Computed values

zinc blende GaN with Er on 4.17% of the cation sites, stress-free, one quasi-random Ga46Er2N48 cell
functional: DFT-PBEsol
remark: not checked against measurements
energy above the wurtzite phase: 17.1 meV per formula unit

layered hexagonal (held flat) Al0.83Sc0.17N with O on 6.25% of the anion sites and compensating vacancies on 2.08% of the cation sites, stress-free, one quasi-random Al39Sc8N45O3 cell
functional: HSE06 on r2SCAN+rVV10 geometries
remark: not checked against measurements
energy above the wurtzite phase: 133.6 meV per formula unit

ZB GaN containing 4.17% calcium and 2.08% niobium (cation basis), σ = 0, single SQS configuration, Ga45Ca2NbN48
functional: DFT (LDA)
remark: not checked against measurements
energy above the wurtzite phase: 27.5 meV per formula unit

cubic (zinc blende) Al0.75Sc0.25N with 4.17% cation substitution by Be and 4.17% anion substitution by O, σ = 0, single SQS configuration, Al34Sc12Be2N46O2
functional: r2SCAN+rVV10
remark: not checked against measurements
energy above the wurtzite phase: 100.7 meV per formula unit

layered hexagonal AlN alloyed with Sc (12.5% of the cation sublattice), flat layers imposed, σ = 0, single SQS configuration, Al42Sc6N48
functional: HSE06 on r2SCAN+rVV10 geometries
remark: not checked against measurements
energy above the wurtzite phase: 153.3 meV per formula unit

layered hexagonal AlN (constrained planar) with 16.7% of the cations replaced by Sc in complete columns along the c axis, fully relaxed Al40Sc8N48 supercell
functional: DFT (LDA)
remark: not checked against measurements
energy above the wurtzite phase: 120.6 meV per formula unit

zinc blende Al0.75Sc0.25N doped with 4.17% Y on the cation sites, σ = 0, single SQS configuration, Al34Sc12Y2N48
functional: HSE06 on r2SCAN+rVV10 geometries
remark: not checked against measurements
energy above the wurtzite phase: 118.5 meV per formula unit

rocksalt-structured AlN with 4.17% of its cation sites taken by Mg and 4.17% by Ti, σ = 0, single SQS configuration, Al44Mg2Ti2N48
functional: DFT (LDA)
remark: the same calculation in r2SCAN+rVV10 missed its lab check
energy above the wurtzite phase: 150.0 meV per formula unit

layered hexagonal ZnO alloyed with Be (33.3% of the cation sublattice), flat layers imposed, σ = 0, single SQS configuration, Zn32Be16O48
functional: DFT (LDA)
remark: not checked against measurements
energy above the wurtzite phase: 222.9 meV per formula unit

zinc blende GaN with Zn on 25% of the cation sites and Si on 25% of the cation sites, stress-free, one quasi-random Ga24Zn12Si12N48 cell
functional: DFT-PBEsol
remark: not checked against measurements
energy above the wurtzite phase: -3.7 meV per formula unit

zinc blende GaN doped with 33.3% Dy on the cation sites, σ = 0, single SQS configuration, Ga32Dy16N48
functional: DFT (LDA)
remark: not checked against measurements
energy above the wurtzite phase: 63.4 meV per formula unit

layered hexagonal AlN (constrained planar) with 8.33% of the cations replaced by Y in complete columns along the c axis, fully relaxed Al44Y4N48 supercell
functional: DFT-r2SCAN
remark: not checked against measurements
energy above the wurtzite phase: 295.9 meV per formula unit

rock salt-type Al0.67Sc0.33N:Y (4.17% of cations), σ = 0, single SQS configuration, Al30Sc16Y2N48
functional: HSE06 on r2SCAN+rVV10 geometries
remark: the same calculation in r2SCAN+rVV10 missed its lab check
energy above the wurtzite phase: 140.3 meV per formula unit

layered hexagonal AlN (constrained planar) with 25% of the cations replaced by B in complete columns along the c axis, fully relaxed Al36B12N48 supercell
functional: DFT-r2SCAN
remark: not checked against measurements
energy above the wurtzite phase: 337.0 meV per formula unit

GaN, layered hexagonal, buckling suppressed by constraint, cation-site dopants Sr (12.5%) and Ti (12.5%), σ = 0, single SQS configuration, Ga36Sr6Ti6N48
functional: DFT (LDA)
remark: not checked against measurements
energy above the wurtzite phase: 334.1 meV per formula unit

rocksalt-structured GaN with 33.3% of its cation sites taken by Zn and 16.7% by Nb, σ = 0, single SQS configuration, Ga24Zn16Nb8N48
functional: HSE06 on r2SCAN+rVV10 geometries
remark: the same calculation in r2SCAN+rVV10 missed its lab check
energy above the wurtzite phase: 529.1 meV per formula unit

rock salt-type AlN:Sc (29.2% of cations), σ = 0, single SQS configuration, Al34Sc14N48
functional: DFT-r2SCAN
remark: the same calculation in r2SCAN+rVV10 missed its lab check
energy above the wurtzite phase: 172.8 meV per formula unit

rocksalt-structured AlN with 4.17% of its cation sites taken by Mg and 2.08% by V, σ = 0, single SQS configuration, Al45Mg2VN48
functional: DFT-PBEsol
remark: the same calculation in r2SCAN+rVV10 missed its lab check
energy above the wurtzite phase: 181.0 meV per formula unit

zinc blende Ga0.75Sc0.25N with compensating cation and N vacancies on 4.17% and 4.17% of their respective sites, σ = 0, single SQS configuration, Ga34Sc12N46
functional: DFT-PBEsol
remark: not checked against measurements
energy above the wurtzite phase: 76.8 meV per formula unit

zinc blende AlN doped with 33.3% Gd on the cation sites, σ = 0, single SQS configuration, Al32Gd16N48
functional: DFT (LDA)
remark: not checked against measurements
energy above the wurtzite phase: 83.0 meV per formula unit

layered hexagonal Al0.75Sc0.25N, held flat, with Si substituted on 18.8% of cation sites and 6.25% of cation sites left vacant for charge compensation, σ = 0, single SQS configuration, Al24Sc12Si9N48
functional: DFT-PBEsol
remark: not checked against measurements
energy above the wurtzite phase: 90.8 meV per formula unit

layered hexagonal polymorph of ZnO (kept unbuckled) with magnesium on 50% of all metal sites (those of one basal plane filled before the adjacent plane is started), fully relaxed Zn24Mg24O48 supercell
functional: DFT-PBEsol
remark: not checked against measurements
energy above the wurtzite phase: 13.9 meV per formula unit

layered hexagonal Al0.75Sc0.25N alloyed with Lu (8.33% of the cation sublattice), flat layers imposed, σ = 0, single SQS configuration, Al32Sc12Lu4N48
functional: r2SCAN+rVV10
remark: not checked against measurements
energy above the wurtzite phase: 107.9 meV per formula unit

zincblende Al0.75Sc0.25N doped with O on 6.25% of anion sites and compensated by vacancies on 2.08% of cation sites, σ = 0, single SQS configuration, Al35Sc12N45O3
functional: DFT-PBEsol
remark: not checked against measurements
energy above the wurtzite phase: 109.1 meV per formula unit

zinc blende Al0.83Sc0.17N doped with 2.08% Gd on the cation sites, σ = 0, single SQS configuration, Al39Sc8GdN48
functional: HSE06 on r2SCAN+rVV10 geometries
remark: not checked against measurements
energy above the wurtzite phase: 79.7 meV per formula unit

zinc blende AlN doped with 33.3% Ga on the cation sites, σ = 0, single SQS configuration, Al32Ga16N48
functional: DFT-r2SCAN
remark: not checked against measurements
energy above the wurtzite phase: 30.6 meV per formula unit

sphalerite-type Al0.67Sc0.33N with Ge occupying 12.5% of the cation sublattice and compensating vacancies occupying 4.17% of it, σ = 0, single SQS configuration, Al24Sc16Ge6N48
functional: r2SCAN+rVV10
remark: not checked against measurements
energy above the wurtzite phase: 99.4 meV per formula unit

hexagonal Al0.75Sc0.25N (layered, basal planes fixed flat) with site occupancies of 2.08% Zn (cation) and 2.08% O (anion), σ = 0, single SQS configuration, Al35Sc12ZnN47O
functional: HSE06 on r2SCAN+rVV10 geometries
remark: not checked against measurements
energy above the wurtzite phase: 120.8 meV per formula unit

zinc blende AlN doped with 25% Lu on the cation sites, σ = 0, single SQS configuration, Al36Lu12N48
functional: DFT-PBEsol
remark: not checked against measurements
energy above the wurtzite phase: 97.9 meV per formula unit

zinc blende Al0.75Sc0.25N doped with 16.7% Y on the cation sites, σ = 0, single SQS configuration, Al28Sc12Y8N48
functional: HSE06 on r2SCAN+rVV10 geometries
remark: not checked against measurements
energy above the wurtzite phase: 131.4 meV per formula unit

layered hexagonal (held flat) Al0.67Sc0.33N with compensating vacancies on 2.08% of the cation sites and compensating vacancies on 2.08% of the N sites, σ = 0, single SQS configuration, Al31Sc16N47
functional: DFT (LDA)
remark: not checked against measurements
energy above the wurtzite phase: 13.0 meV per formula unit

GaN, layered hexagonal, buckling suppressed by constraint, cation-site dopants Mg (8.33%) and Hf (8.33%), σ = 0, single SQS configuration, Ga40Mg4Hf4N48
functional: DFT-r2SCAN
remark: not checked against measurements
energy above the wurtzite phase: 348.3 meV per formula unit